Computed values

1. α-cristobalite SiO2(101) with a single-silanol density of 4.9 nm⁻², band of the antisymmetric N-C stretch of CH3 bonded to N (mixed with the rock of CH3 bonded to C; 2 modes per cell) at the reacting site after the step O-H* + Mo(NtBu)2(NMe2)2 → O-Mo(NtBu)2(NMe2)* + HNMe2, in-plane cell area of 1.6 nm²: GGA-PBEsol (remark: such values missed their lab check in r2SCAN+rVV10; the product may have lower forms) intensity-weighted band center in the harmonic approximation 1152 cm-1